Compound & Symmetry & System & Theory & Remark & Result \\
\hline
AgCoIrNi & Pmm2, #25 & -0.5% uniaxial strain parallel to [010] & r2SCAN meta-GGA & - & net magnetic moment μ 0.92 μ_B/atom \\
AuInPd₂Sn & P3m1, #156 & - & DFT (PBEsol) & without LO-TO splitting & highest phonon wavenumber at q = 0 (without LO–TO splitting) 212 cm^-1 \\